ScRu6P4 (scandium ruthenium phosphide) (P-6m2), r²SCAN geometry / LAK + Boltzmann transport with a constant mean free path (remark: not checked against measurements) / orbital contribution to the transverse MR ratio (3-axis avg., B·λ = 100 T·nm) 1.6 % / orbital contribution to the transverse MR ratio (3-axis avg., B·λ = 1000 T·nm) 47 % / longitudinal Lorentz-force magnetoresistance Δρ/ρ_0 (three-axis mean, B × mean free path = 100 T nm) 0.93 % / longitudinal Lorentz-force magnetoresistance Δρ/ρ_0 (three-axis mean, B × mean free path = 1000 T nm) 25 %
CaGa4 intermetallic (I4/mmm), r²SCAN geometry / LAK + Boltzmann transport with a constant mean free path (remark: not checked against measurements) / orbital contribution to the transverse MR ratio (3-axis avg., B·λ = 100 T·nm) 3.9 % / orbital contribution to the transverse MR ratio (3-axis avg., B·λ = 1000 T·nm) 69 % / longitudinal Lorentz-force magnetoresistance Δρ/ρ_0 (three-axis mean, B × mean free path = 100 T nm) 2.4 % / longitudinal Lorentz-force magnetoresistance Δρ/ρ_0 (three-axis mean, B × mean free path = 1000 T nm) 30 %
LaRh2Ge2 (lanthanum rhodium germanide) (I4/mmm), r²SCAN geometry / HSE06 + Boltzmann transport with a constant mean free path (remark: not checked against measurements) / orbital contribution to the transverse MR ratio (3-axis avg., B·λ = 100 T·nm) 0.54 % / orbital contribution to the transverse MR ratio (3-axis avg., B·λ = 1000 T·nm) 16 % / longitudinal Lorentz-force magnetoresistance Δρ/ρ_0 (three-axis mean, B × mean free path = 100 T nm) 0.21 % / longitudinal Lorentz-force magnetoresistance Δρ/ρ_0 (three-axis mean, B × mean free path = 1000 T nm) 11 %
KHg intermetallic (P-1), r2SCAN-relaxed structure, a < b < c / r2SCAN with spin–orbit coupling + Boltzmann transport with a constant mean free path (remark: not checked against measurements) / orbital contribution to the transverse MR ratio (3-axis avg., B·λ = 100 T·nm) 1.7 % / orbital contribution to the transverse MR ratio (3-axis avg., B·λ = 1000 T·nm) 46 % / longitudinal Lorentz-force magnetoresistance Δρ/ρ_0 (three-axis mean, B × mean free path = 100 T nm) 0.73 % / longitudinal Lorentz-force magnetoresistance Δρ/ρ_0 (three-axis mean, B × mean free path = 1000 T nm) 16 %
TaH2 (Fm-3m), r2SCAN structure / PBEsol + Boltzmann transport with a constant mean free path (remark: not checked against measurements) / orbital contribution to the transverse MR ratio (3-axis avg., B·λ = 100 T·nm) 0.44 % / orbital contribution to the transverse MR ratio (3-axis avg., B·λ = 1000 T·nm) 17 % / longitudinal Lorentz-force magnetoresistance Δρ/ρ_0 (three-axis mean, B × mean free path = 100 T nm) 0.10 % / longitudinal Lorentz-force magnetoresistance Δρ/ρ_0 (three-axis mean, B × mean free path = 1000 T nm) 3.9 %
L12 TiPt3, r²SCAN geometry / r2SCAN with spin–orbit coupling + Boltzmann transport with a constant mean free path (remark: not checked against measurements) / orbital contribution to the transverse MR ratio (3-axis avg., B·λ = 100 T·nm) 1.8 % / orbital contribution to the transverse MR ratio (3-axis avg., B·λ = 1000 T·nm) 66 % / longitudinal Lorentz-force magnetoresistance Δρ/ρ_0 (three-axis mean, B × mean free path = 100 T nm) 0.24 % / longitudinal Lorentz-force magnetoresistance Δρ/ρ_0 (three-axis mean, B × mean free path = 1000 T nm) 6.7 %
Cs2AgAuCl6 (Fm-3m), r2SCAN structure / r2SCAN + Boltzmann transport with a constant mean free path (remark: not checked against measurements; without dispersion, so weakly bound layers or chains may lie too far apart) / orbital contribution to the transverse MR ratio (3-axis avg., B·λ = 100 T·nm) 2.3 % / orbital contribution to the transverse MR ratio (3-axis avg., B·λ = 1000 T·nm) 46 % / longitudinal Lorentz-force magnetoresistance Δρ/ρ_0 (three-axis mean, B × mean free path = 100 T nm) 0.53 % / longitudinal Lorentz-force magnetoresistance Δρ/ρ_0 (three-axis mean, B × mean free path = 1000 T nm) 8.1 %
Ca4Rh3H12 (calcium rhodium hydride) (Im-3m), r²SCAN geometry / HSE06 + Boltzmann transport with a constant mean free path (remark: not checked against measurements) / orbital contribution to the transverse MR ratio (3-axis avg., B·λ = 100 T·nm) 1.6 % / orbital contribution to the transverse MR ratio (3-axis avg., B·λ = 1000 T·nm) 28 % / longitudinal Lorentz-force magnetoresistance Δρ/ρ_0 (three-axis mean, B × mean free path = 100 T nm) 0.22 % / longitudinal Lorentz-force magnetoresistance Δρ/ρ_0 (three-axis mean, B × mean free path = 1000 T nm) 1.5 %
CsCl-type MgRh (Pm-3m), r²SCAN geometry / HSE06 + Boltzmann transport with a constant mean free path (remark: not checked against measurements) / orbital contribution to the transverse MR ratio (3-axis avg., B·λ = 100 T·nm) 0.32 % / orbital contribution to the transverse MR ratio (3-axis avg., B·λ = 1000 T·nm) 16 % / longitudinal Lorentz-force magnetoresistance Δρ/ρ_0 (three-axis mean, B × mean free path = 100 T nm) 0.055 % / longitudinal Lorentz-force magnetoresistance Δρ/ρ_0 (three-axis mean, B × mean free path = 1000 T nm) 1.8 %
Ru3Sn7 intermetallic (Im-3m), r²SCAN geometry / r2SCAN + Boltzmann transport with a constant mean free path (remark: not checked against measurements) / orbital contribution to the transverse MR ratio (3-axis avg., B·λ = 100 T·nm) 5.1 % / orbital contribution to the transverse MR ratio (3-axis avg., B·λ = 1000 T·nm) 120 % / longitudinal Lorentz-force magnetoresistance Δρ/ρ_0 (three-axis mean, B × mean free path = 100 T nm) 3.2 % / longitudinal Lorentz-force magnetoresistance Δρ/ρ_0 (three-axis mean, B × mean free path = 1000 T nm) 39 %
CaSn (Cmcm), r2SCAN structure, axes c < a < b / LAK + Boltzmann transport with a constant mean free path (remark: not checked against measurements) / orbital contribution to the transverse MR ratio (3-axis avg., B·λ = 100 T·nm) 0.66 % / orbital contribution to the transverse MR ratio (3-axis avg., B·λ = 1000 T·nm) 26 % / longitudinal Lorentz-force magnetoresistance Δρ/ρ_0 (three-axis mean, B × mean free path = 100 T nm) 0.17 % / longitudinal Lorentz-force magnetoresistance Δρ/ρ_0 (three-axis mean, B × mean free path = 1000 T nm) 4.8 %
V2IrB2 (vanadium iridium boride) (Pnnm), DFT-r2SCAN optimised structure, c_0 < a_0 < b_0 / r2SCAN + Boltzmann transport with a constant mean free path (remark: not checked against measurements) / orbital contribution to the transverse MR ratio (3-axis avg., B·λ = 100 T·nm) 1.9 % / orbital contribution to the transverse MR ratio (3-axis avg., B·λ = 1000 T·nm) 41 % / longitudinal Lorentz-force magnetoresistance Δρ/ρ_0 (three-axis mean, B × mean free path = 100 T nm) 0.92 % / longitudinal Lorentz-force magnetoresistance Δρ/ρ_0 (three-axis mean, B × mean free path = 1000 T nm) 17 %
Mg2Ga intermetallic (P-62c), r²SCAN geometry / LAK + Boltzmann transport with a constant mean free path (remark: not checked against measurements) / orbital contribution to the transverse MR ratio (3-axis avg., B·λ = 100 T·nm) 5.6 % / orbital contribution to the transverse MR ratio (3-axis avg., B·λ = 1000 T·nm) 110 % / longitudinal Lorentz-force magnetoresistance Δρ/ρ_0 (three-axis mean, B × mean free path = 100 T nm) 2.2 % / longitudinal Lorentz-force magnetoresistance Δρ/ρ_0 (three-axis mean, B × mean free path = 1000 T nm) 28 %
ReGe2 (C2/m), r2SCAN structure, axes b < c < a / HSE06 + Boltzmann transport with a constant mean free path (remark: not checked against measurements) / orbital contribution to the transverse MR ratio (3-axis avg., B·λ = 100 T·nm) 1.9 % / orbital contribution to the transverse MR ratio (3-axis avg., B·λ = 1000 T·nm) 59 % / longitudinal Lorentz-force magnetoresistance Δρ/ρ_0 (three-axis mean, B × mean free path = 100 T nm) 0.60 % / longitudinal Lorentz-force magnetoresistance Δρ/ρ_0 (three-axis mean, B × mean free path = 1000 T nm) 13 %
CsCl-type RhZn, r²SCAN geometry / r2SCAN + Boltzmann transport with a constant mean free path (remark: not checked against measurements) / orbital contribution to the transverse MR ratio (3-axis avg., B·λ = 100 T·nm) 0.19 % / orbital contribution to the transverse MR ratio (3-axis avg., B·λ = 1000 T·nm) 8.7 % / longitudinal Lorentz-force magnetoresistance Δρ/ρ_0 (three-axis mean, B × mean free path = 100 T nm) 0.071 % / longitudinal Lorentz-force magnetoresistance Δρ/ρ_0 (three-axis mean, B × mean free path = 1000 T nm) 1.9 %
hcp Ca, r²SCAN geometry / LAK + Boltzmann transport with a constant mean free path (remark: not checked against measurements) / orbital contribution to the transverse MR ratio (3-axis avg., B·λ = 100 T·nm) 3.2 % / orbital contribution to the transverse MR ratio (3-axis avg., B·λ = 1000 T·nm) 78 % / longitudinal Lorentz-force magnetoresistance Δρ/ρ_0 (three-axis mean, B × mean free path = 100 T nm) 1.7 % / longitudinal Lorentz-force magnetoresistance Δρ/ρ_0 (three-axis mean, B × mean free path = 1000 T nm) 35 %